compound; space group; system; theory; remark; result
amorphous HfO2 surface bearing 6.7 OH groups per nm²; -; "reaction [C2H5O]* + HfI4 → I* + [C2H5O]HfI3 at a full inhibitor layer of ethanol (bound by EtOH + OH* → C2H5O* + H2O; 5.9 per nm²), surface cell area 1.19 nm², p = 10 Pa"; transition-state theory on optB88-vdW//r2SCAN+rVV10; "not checked against measurements; from a constrained structure, not a true saddle; in the adsorbed product the ligand only bridges to the surface; one patch of a glass that a learned potential made; other bonds change too; the products lie above the transition state; with estimated vibrations"; "log10 of the net rate per site in s⁻¹, ignoring competing reactions (150 °C) 0.4; log10 of the net rate per site in s⁻¹, ignoring competing reactions (250 °C) -0.1; log10 of the net rate per site in s⁻¹, ignoring competing reactions (350 °C) -0.4"
cubic scandia; Ia-3; interstitial Cr atom (Cr_i); r2SCAN with HSE06 band edges; "a lower state may be missing; less sure for a partly filled d or f shell; a charge may not be stable; an unsure finite-size correction; the carriers may be the host's own; the host's gap may be too narrow"; "transition level above valence band (+5/+4) 0.24 eV; transition level below conduction band (+5/+4) 5.45 eV"
the reaction Al(C2H5)3* → Al(C2H5)2* + C2H5* on RhAl(110); -; -; non-spin-polarized r2SCAN+rVV10//rev-vdW-DF2; "the same calculation in rev-vdW-DF2 missed its lab check; these minima needn't be the lowest"; "forward barrier from the local minimum just before the transition state 0.091 eV; reverse barrier from the local minimum just after the transition state 0.129 eV"
nickel disilicide (NiSi2); Fm-3m; substrate-free layer, 1.79 nm thick, parallel to the (100) plane, 13 atomic planes, top and bottom surfaces terminated by silicon; DFT (r2SCAN); not checked against measurements; "excess energy over the bulk crystal (0 K, surplus atoms referred to diamond Si) 0.151 eV/atom; excess energy per nominal surface area (0 K, surplus atoms referred to diamond Si) 1.67 J/m²"